Calculated properties

trigonal PaHgBaBr6 in P-31c, No. 163 was studied in r²SCAN+rVV10, where its distance to the next valence band of its spin equals 0.00 eV and its distance to the valence top of the other spin equals 0.60 eV.

Within r²SCAN+rVV10, monoclinic SnBiNa2Cl8 in P2/m, No. 10 is found to have a distance to the next valence band of its spin of 1.33 eV.

Within r2SCAN meta-GGA, monoclinic AgAs2O6 in C2/m, No. 12 is found to have a distance to the next valence band of its spin of 0.22 eV.

cryolite-type CuNa3F6 in P21/c, No. 14 was studied in r2SCAN meta-GGA, where its distance to the next valence band of its spin equals 0.00 eV and its distance to the valence top of the other spin equals 0.50 eV.